Simulation summary

BeZn3Cd2S4Se2 (P1) | PET-OMAD-S (machine-learned potential) | formation energy: -0.75 eV per atom
TlAgS (P6̄m2, No. 187) | DFT-PBEsol | formation energy: -0.19 eV per atom; vs observed: TlAgS (phase not stated): formation enthalpy -73.3 kJ/mol (298 K, EMF)